* tetragonal FeBiO<sub>4</sub> (iron bismuth oxide) (I4<sub>1</sub>/a, tetragonal), at p = 1.5 GPa: HSE06 (remark: doubtful: the run may have ended in a false, metastable or unconverged electronic or spin state) atomic volume 11.9 Å^3/atom
* hexagonal HfCo<sub>6</sub>Ge<sub>6</sub> (hafnium cobalt germanide) (P6/mmm, hexagonal), +0.8% (10-10) biaxial strain: r2SCAN lattice parameter c 7.741 Å, mass density 9.532 g/cm3, avg. NN distance r<sub>NN</sub> 2.441 Å, d<sub>min</sub>(Co–first shell) 2.409 Å, d<sub>max</sub> from Co to its first coordination shell 2.618 Å, ε<sub>zz</sub> (z normal to the (10-10) plane) -0.513 %
* triclinic C<sub>4</sub>H<sub>20</sub>Cl<sub>6</sub>Ir<sub>2</sub>O<sub>6</sub> (P-1, triclinic), uniaxial strain ∥ [100]: +1.5%: rVV10 atomic volume 11.2 Å^3/atom
* tetragonal barium lithium orthosilicate (I-42m, tetragonal), cell parameters taken from Li<sub>2</sub>BaGeO<sub>4</sub>: PBEsol avg. NN distance r<sub>NN</sub> 1.904 Å, average of the 4 shortest interatomic distances from the Si site 1.665 Å
* trigonal MgMoF<sub>6</sub> (magnesium molybdenum fluoride) (P-31c, trigonal): PBEsol DOS within ~0.4 eV of E<sub>F</sub> 0.511 states/eV per atom, electron spin polarization in an energy window around E<sub>F</sub> 99.99 %, arithmetic mean of the Voigt and Reuss shear moduli 25.89 GPa, isotropic Young's modulus in the Voigt–Reuss–Hill (VRH) scheme 59.41 GPa, elastic stiffness constant C<sub>11</sub> 44.87 GPa, elastic stiffness constant C<sub>12</sub> 7.62 GPa
* TiRuSi (Pnma): WC (remark: doubtful: it includes the strain energy of another functional's geometry) E<sub>f</sub> -0.83 eV atom⁻¹
* monoclinic Sc<sub>2</sub>CoAlGe (scandium cobalt aluminum germanide) (C2/m, monoclinic): HSE06 atomic volume 17.2 Å^3/atom
* tetragonal Ga<sub>4</sub>NPAs<sub>2</sub> (I-42m, tetragonal): PET-OMAD-S (machine-learned potential) atomic volume 18.7 Å^3/atom